Calculated properties

## CaMg4Ir (space group Pmma), substitutional Co on the Ir site (Co_Ir), sublattice concentration 1/4
HSE06 results
density of states within about 0.4 eV of the Fermi level: 0.435 states/eV per atom

## (010)-oriented Mg5Rh6Sn surface (space group Cmmm), film thickness 19.7 Å
HISS results
work function: 4.35 eV

## LaTiNbO6 (space group C2), substitutional N on the O site (N_O) (site 2 of 6), sublattice concentration 1/24
HSE06 results
computed widest gap near the Fermi level: 2.352 eV
computed gap between filled and empty levels: 1.988 eV
net spin moment of the cell: 1 μB
largest spin moment on one atom: 0.667 μB

## (10-10)-oriented Cd5ZnTe6 surface (space group P31m), film thickness 20.4 Å
r²SCAN results
electron affinity: 3.85 eV

## Sr2GeO4 (space group Fddd), (010) surface, 10.4 Å film
optB86b-vdW results
computed smallest direct gap: 2.583 eV

## Zr2InAl (space group P4/mmm)
rSCAN results
density of states within about 0.4 eV of the Fermi level: 0.601 states/eV per atom

## LaOAt (space group P4/nmm), 2D sheet, 2-layer
rev-vdW-DF2 results
computed band gap: 2.96 eV

## (100)-oriented MgCd2SSe2 surface (space group Cmc21), film thickness 12.6 Å
HSE06 results
computed band gap: 2.86 eV

## silver metagermanate (Ag2GeO3) (space group Cmc21), (100) facet, film thickness 4.8 Å
r²SCAN results
surface energy: 0.38 J/m²

## (110)-oriented Cs2NaTiCl6 surface (space group Fm-3m), film thickness 10.9 Å
HSE06 results
net moment: 0.10 μB per atom

## Y2Ni4GeAs3 (space group P-4m2)
GGA-PBEsol results
lattice constant a: 4.027 Å
lattice constant c: 9.530 Å

## Hf2TaMoSi2 (space group Pmn21)
optB86b-vdW results
density of states within about 0.4 eV of the Fermi level: 0.304 states/eV per atom

## (100)-oriented TaV2Co5 surface (space group I4/mmm), film thickness 5.4 Å
GGA-PBEsol results
surface energy: 3.21 J/m²

## Ti2ZnO (space group P21/m), neutral Zn vacancy (V_Zn), pure-element reservoirs, 32-atom supercell
HSE06 results
remark: doubtful: it includes the strain energy of another functional's geometry
defect formation energy: 2.24 eV

## Co3Ga4 (space group R-3m)
LDA results
density of states within about 0.2 eV of the Fermi level: 0.712 states/eV per atom

## PtCuZn3Sn2 (space group P63/mmc)
LDA results
density of states within about 0.4 eV of the Fermi level: 0.260 states/eV per atom